Formula & Symmetry & Case & Theory & Remark & Result & expt. \\
\hline
ordered GaTa$_{0.25}$Nb$_{0.75}$O$_4$ & C2 & [001] axis strained uniaxially by -2.4% & SCAN & - & theoretical E$_g$ (direct) 3.811 eV & - \\
2H-silicon & - & +1.5% [0001]/[1$\bar{1}$00] shear strain & MS0 & - & directional harmonic mean hole mass ⟨1/m$_h$*⟩⁻¹ 0.309 m₀; energy difference ΔE with respect to the unstrained lattice 0.846 meV atom⁻¹; τ$_{shear}$ 0.902 GPa & unstrained Si (phase not stated): hole mass 0.16 m_e (smallest effective mass) \\
Cu$_2$GeHgSe$_3$Te & Cm & [010] axis strained uniaxially by +2.4% & r2SCAN & - & mean atomic volume 24.7 Å³/atom & - \\
AgPbSeBr & P4/nmm & - & rVV10 & without LO-TO splitting & highest phonon wavenumber at q = 0 (without LO–TO splitting) 166 cm^-1 & - \\